Simulation summary

| crystal | symmetry | method | result |
|---|---|---|---|
| KBa2PaO5 | Immm | r2SCAN | electrons per atom (filled shells, K 3p) 6.0; band centre from the valence band top (filled shells, K 3p) -13.49 eV; electrons per atom (filled shells, Ba 5p) 5.9; band centre from the valence band top (filled shells, Ba 5p) -10.99 eV; electrons per atom (filled shells, Pa 6d) 1.7; band centre from the valence band top (filled shells, Pa 6d) -2.69 eV |
| Ca₂RuRhSi₂ | P4̄m2, tetragonal | r2SCAN | electrons per atom (filled shells, Ru 4d) 7.7; band centre from the Fermi level (filled shells, Ru 4d) -2.70 eV; electrons per atom (filled shells, Rh 4d) 8.5; band centre from the Fermi level (filled shells, Rh 4d) -3.31 eV; electrons per atom (filled shells, Si 3p) 3.2; band centre from the Fermi level (filled shells, Si 3p) -3.28 eV |
| La₂Ag₂Al₃ | C2/m, monoclinic | r2SCAN | electrons per atom (filled shells, La 5d) 2.3; band centre from the Fermi level (filled shells, La 5d) -1.85 eV; electrons per atom (filled shells, La 4f) 0.1; band centre from the Fermi level (filled shells, La 4f) -1.49 eV; electrons per atom (filled shells, Ag 4d) 9.7; band centre from the Fermi level (filled shells, Ag 4d) -5.29 eV |
| CaAuGaAl | Amm2 | r2SCAN | electrons per atom (filled shells, Au 5d) 9.6; band centre from the Fermi level (filled shells, Au 5d) -5.46 eV; electrons per atom (filled shells, Ga 4s) 1.3; band centre from the Fermi level (filled shells, Ga 4s) -6.35 eV; electrons per atom (filled shells, Ga 4p) 2.6; band centre from the Fermi level (filled shells, Ga 4p) -2.84 eV |
| KNaYCl₅ | C2/c, monoclinic | r2SCAN+rVV10 | electrons per atom (filled shells, K 3p) 6.0; band centre from the valence band top (filled shells, K 3p) -11.27 eV; electrons per atom (filled shells, Y 4d) 1.6; electrons per atom (filled shells, Cl 3p) 5.6; band centre from the valence band top (filled shells, Cl 3p) -1.08 eV |
| LiBa2PuO6 | Fm-3m | r2SCAN+U | electrons per atom (filled shells, O 2p) 4.8; band centre from the valence band top (filled shells, O 2p) -1.91 eV |
| Co₂NiZn₈ | Immm, orthorhombic | r2SCAN | electrons per atom (filled shells, Co 3d) 8.0; band centre from the Fermi level (filled shells, Co 3d) -2.50 eV; electrons per atom (filled shells, Ni 3d) 9.1; band centre from the Fermi level (filled shells, Ni 3d) -1.93 eV; electrons per atom (filled shells, Zn 3d) 10; band centre from the Fermi level (filled shells, Zn 3d) -7.75 eV |
| Y₇SiS₅ | Cmcm, orthorhombic | r2SCAN | electrons per atom (filled shells, Y 4d) 2.1; electrons per atom (filled shells, Si 3p) 3.2; band centre from the Fermi level (filled shells, Si 3p) -2.21 eV; electrons per atom (filled shells, S 3p) 4.6; band centre from the Fermi level (filled shells, S 3p) -5.35 eV |
| Rh₂ZnAl | Fm3̄m, cubic | r2SCAN | electrons per atom (filled shells, Rh 4d) 8.6; band centre from the Fermi level (filled shells, Rh 4d) -2.46 eV; electrons per atom (filled shells, Zn 3d) 10; band centre from the Fermi level (filled shells, Zn 3d) -7.04 eV; electrons per atom (filled shells, Al 3p) 2.3; band centre from the Fermi level (filled shells, Al 3p) -3.88 eV |
| Ba₂SnSbS₅ | Cmc2₁, orthorhombic | r2SCAN+rVV10 | electrons per atom (filled shells, Ba 5p) 6.0; band centre from the Fermi level (filled shells, Ba 5p) -13.67 eV; electrons per atom (filled shells, Sn 5s) 1.4; band centre from the Fermi level (filled shells, Sn 5s) -8.06 eV; electrons per atom (filled shells, Sn 5p) 2.0; electrons per atom (filled shells, Sb 5s) 1.9 |
| MnPd₇P₂ | I4/mmm, tetragonal | r2SCAN | electrons per atom (filled shells, Mn 3d) 5.4; band centre from the Fermi level (filled shells, Mn 3d) -3.09 eV; electrons per atom (filled shells, Pd 4d) 9.2; band centre from the Fermi level (filled shells, Pd 4d) -3.43 eV; electrons per atom (filled shells, P 3p) 3.5; band centre from the Fermi level (filled shells, P 3p) -5.53 eV |
| BaSrCa₂Pt | P4/mmm, tetragonal | r2SCAN | electrons per atom (filled shells, Ba 5p) 6.0; band centre from the Fermi level (filled shells, Ba 5p) -14.89 eV; electrons per atom (filled shells, Pt 5d) 9.6; band centre from the Fermi level (filled shells, Pt 5d) -2.95 eV |
| 3R-TaSe₂ | - | r2SCAN+rVV10 | electrons per atom (filled shells, Ta 5d) 3.9; electrons per atom (filled shells, Se 4p) 4.3; band centre from the valence band top (filled shells, Se 4p) -3.01 eV |
| TiNi₁₂ | I4/mmm, tetragonal | r2SCAN | electrons per atom (filled shells, Ti 3d) 2.8; band centre from the Fermi level (filled shells, Ti 3d) -2.38 eV; electrons per atom (filled shells, Ni 3d) 8.8; band centre from the Fermi level (filled shells, Ni 3d) -2.23 eV |
| Tb₂Rh₃Sn₅ | Cmc2₁, orthorhombic | r2SCAN | electrons per atom (filled shells, Tb 5d) 2.2; band centre from the Fermi level (filled shells, Tb 5d) -2.51 eV; electrons per atom (filled shells, Rh 4d) 8.5; band centre from the Fermi level (filled shells, Rh 4d) -2.47 eV; electrons per atom (filled shells, Sn 5s) 1.3; band centre from the Fermi level (filled shells, Sn 5s) -7.70 eV |
| Th₅Pb₄ | P6₃/mcm, hexagonal | r2SCAN | electrons per atom (filled shells, Pb 6p) 2.7; band centre from the Fermi level (filled shells, Pb 6p) -1.93 eV |